Computed values

Crystal & Space group & Case & Method & Remark & Result \\
\hline
antipolar o-Hf0.5Zr0.5O2 (100) film (Pbca, freestanding, 3 cation layers thick) & - & indexed with a = 10.0 Å, b = 5.2 Å, c = 5.1 Å, alternating Hf/Zr layers, no adsorbates & r²SCAN on r²SCAN+rVV10 geometries & not checked against measurements; it may have no barrier to the lower form; only metastable & surface energy (mean of both faces) 2.25 J/m2; energy relative to the bulk monoclinic (P21/c) phase 1285.3 meV per cation; magnitude of the difference between its faces' vacuum levels 0.22 eV \\
gas-phase dissociative ionization e⁻ + Si(iBu)F2 → Si(iBu)F⁺ + F + 2 e⁻ & - & - & r²SCAN-D4//ωB97X-D3(BJ) & not checked against measurements & thermochemical threshold energy at 0 K 13.31 eV \\
the gas-phase dissociative ionization e⁻ + SiEtF → SiEt⁺ + F + 2 e⁻ & - & - & r²SCAN-D4//ωB97X-D3(BJ) & not checked against measurements & thermochemical threshold energy at 0 K 13.05 eV \\
bixbyite indium sesquioxide & Ia-3 & F incorporated on the O sublattice, in the q = +1 charge state & r2SCAN meta-GGA & - & Bader charge of O (mean over 2 atoms 3.6 Å from the defect's centre) -1.28 e \\
gas-phase reaction BF3(SMe2) → BF3 + Me2S & - & - & CCSD(T)//PBE0-D3(BJ) & - & bond dissociation enthalpy at 298 K 35.7 kJ/mol \\
diamond cubic Si & Fd-3m & Se on Si's site next to Se on Si's site, charge 0, atom: Si with 3 Si at 2.32 to 2.34 Å and 1 Se at 2.41 Å, 2.4 Å from the defect & r²SCAN ΔSCF & such values missed their lab check; one k-point can split like atoms by about 0.3 eV; the frozen core may make Si's shifts 10 to 20% too large & initial-state part of the Si 2p shift (relative to the perfect crystal) 0.64 eV \\
hydroxylated monoclinic HfO2(-111), with 2.3 terminal OH and 2.3 bridging OH per nm² & - & band of the bend of OH bonded to two Hf (mixed with the torsion of OH bonded to Hf; the 4th highest in wavenumber of 5 such; one mode per cell) at the reacting site after the step O-H* + HfI4 → O-HfI3* + HI, 1.3 nm² cell & r²SCAN+rVV10 & not checked against measurements; the product may have lower forms & infrared intensity (per cell, field normal to the surface) 0.4 km/mol \\
the reaction Ta(C2H4)Br4* → TaBr4* + C2H4* on Al-terminated Al3Ta(110) & - & - & harmonic transition-state theory on RPBE//rev-vdW-DF2 & - & log10 of the forward rate constant in s⁻¹ (200 °C) 7.6; log10 of the forward rate constant in s⁻¹ (300 °C) 8.6; log10 of the forward rate constant in s⁻¹ (400 °C) 9.4; log10 of the backward rate constant in s⁻¹ (300 °C, per site at unit coverages) 1.2 \\
F-terminated α-Al2O3(0001) (15.3 F/nm²) & - & reaction Al(OH)* + F* + H2O(g) → Al(OH)2* + HF(g) at a top Al atom (originally bonded to 3 O and 3 F), 1.37 nm^2 surface supercell & ωB97M-V//r²SCAN+rVV10 & not checked against measurements & reaction energy of the ligand's uptake 0.27 eV \\
gaseous IrCp(CO)(CNMe) & - & name: carbonyl(cyclopentadienyl)(methyl isocyanide)iridium & ωB97X-D3(BJ) & - & Hirshfeld charge on the Ir atom 0.01 e; Hirshfeld charge on the cyclopentadienyl ligand -0.02 e; Hirshfeld charge on the carbonyl ligand -0.10 e; Hirshfeld charge on the methyl isocyanide ligand 0.11 e \\
gaseous Co(EtCp)2 & - & 10 Pa in 100 Pa of N2 & unimolecular rate theory on ωB97M-V//PBE0-D3(BJ) & this method missed its lab check on main-group rates; a ground state's spin is unsure & log10 of an upper bound on the total one-step unimolecular decomposition rate in s⁻¹ (100 °C) -22.7; log10 of an upper bound on the total one-step unimolecular decomposition rate in s⁻¹ (200 °C) -14.2; log10 of an upper bound on the total one-step unimolecular decomposition rate in s⁻¹ (300 °C) -8.6; log10 of an upper bound on the total one-step unimolecular decomposition rate in s⁻¹ (400 °C) -4.6; temperature at which an upper bound on the total one-step unimolecular decomposition rate reaches 0.01 s⁻¹ 490 °C \\
Te at the Σ5 (310)[001] symmetric tilt grain boundary in fcc Cu & - & one solute atom per 0.81 nm² & DFT (PBEsol) & the same calculation in r2SCAN missed its lab check & segregation energy from a substitutional site in bulk Cu (negative if bound) (most stable site) -1.18 eV \\
gas-phase dissociative ionization e⁻ + Rh(acac)(C2H4) → Rh(acac)⁺ + C2H4 + 2 e⁻ & - & acac: acetylacetonato & ωB97M-V//ωB97X-D3(BJ) & not checked against measurements & thermochemical threshold energy at 0 K 8.72 eV \\
vacancy-compensated Eu-doped HfO2 (monoclinic, P21/c) with 12.5% Eu on cation sites and 3.12% vacancies on O sites & - & cell and ions relaxed to zero stress, single Hf28Eu4O62 SQS cell & DFT-LDA & not checked against measurements & mean optical permittivity 4.88 \\
amorphous InGaZnO4 & - & Ga atom (bonded to 4 O; 3.43 Å from the defect) at an O vacancy (charge +2; the missing O was bonded to 3 In and 1 Ga; nearest metals Ga at 2.1 Å, In at 2.3 Å, In at 2.4 Å, In at 2.5 Å and Zn at 3.1 Å) & LAK on r²SCAN geometries & such values missed their lab check; a learned potential made the glass; includes a lasting rearrangement of the glass & quadrupole coupling C_Q of ⁷¹Ga 24.3 MHz \\
(111) face of TiN with a complete NH adlayer in the bulk-continuation nitrogen sites & - & reaction N-H* + SiMe3(NMe2) → N-SiMe3* + HNMe2 (SiMe3(NMe2) = (dimethylamino)trimethylsilane), simulation cell cross-section 0.93 nm² & r²SCAN+rVV10 & this method missed its lab check on barriers & activation barrier (from the adsorbed state) 2.52 eV; transition-state energy (relative to the separated reactants) 1.86 eV \\